Computed values

- InCsCl2 [No. 15]: DFT-PBEsol ΔH_f -1.41 eV per atom
- CuBC4N4 [No. 215], +2.4% biaxial strain in the (111) plane, other dimensions held: HSE06+BSE ground-state direct-exciton binding energy 1.594 eV, optical gap (lowest bright exciton) 3.354 eV, refractive index n at 589 nm with electron-hole interaction 1.932
- Li2Be2PAs [P-6m2]: DFT (r2SCAN) computed energy band gap 1.59 eV
- Ti6N [P-31m]: GFN1-xTB (tight binding) lowest zone-center optical phonon frequency (negative if imaginary) 164.5 cm⁻¹
- Cd2PbSTe2 [P3m1]: DFT (r2SCAN) ρ 5.722 g cm⁻³, nearest-neighbor distance averaged over all atoms 2.765 Å, a 4.443 Å, unit-cell parameter c 12.21 Å, Pb-site bond length averaged over the 4 nearest neighbours 3.144 Å
- CaZrGeO5 [C2/c], +0.8% biaxial strain in the (001) plane: CHGNet 0.3.0 (machine-learned potential) volume 14.2 Å^3/atom
- BiIn2LaTe4 [No. 10], +3.6% biaxial strain in the (001) plane, other dimensions held: DFT (r2SCAN) (remark: without LO-TO splitting) highest Γ-point phonon frequency 122 cm⁻¹
- VRuTaO6 [P42nm]: r2SCAN+rVV10 largest single-site spin moment (m_max) 0.839 Bohr magnetons
- Pt2B [No. 194], +2.25% biaxial strain in the (0001) plane: DFT-PBEsol density of states within about 0.2 eV of the Fermi energy 0.575 states/eV per atom, average in-plane stress (σ_xx + σ_yy)/2 (tensile > 0) 7.217 GPa
- MnCaSi2O6 [No. 148], -2% uniaxial strain along [11-20]: SevenNet-l3i5 (machine-learned potential) (remark: without LO-TO splitting) highest Γ-point phonon frequency 1065 cm⁻¹
- β-C2H2O4, at 1 GPa: HSE06+D3(BJ) lowest zone-center optical phonon frequency (negative if imaginary) 70.21 cm⁻¹
- Ga2PdHf [No. 123]: SevenNet-0 (machine-learned potential) bulk modulus B 124 GPa
- Cu3Pt [No. 65], on the lattice of PtPd3: DFT (r2SCAN) nearest-neighbor distance averaged over all atoms 2.762 Å, Cu-site bond length averaged over the 12 nearest neighbours 2.767 Å
- hexagonal FeInO3 [No. 194], at 3 GPa: optPBE-vdW (remark: not the ground state) magnetic moment per atom 0.54 μ_B/atom
- InB3As4 [No. 115]: SCAN (remark: doubtful: it includes the strain energy of another functional's geometry) ΔH_f 0.07 eV per atom
- Ba2La2O2Se2S [C2/m]: SevenNet-0 (machine-learned potential) Voigt–Reuss–Hill shear modulus 17.34 GPa, Young's modulus (Voigt–Reuss–Hill average) 44.67 GPa, highest zone-center phonon frequency of the computed cell 509.1 cm⁻¹, energy of mixing ΔE_mix (reference states: Ba2La2O2S3 and Ba2La2O2Se3, both in space group C2/m) -11.13 meV atom⁻¹, isotropic Poisson ratio (VRH) 0.288, longitudinal wave speed c_L in a polycrystal 3.356 km s⁻¹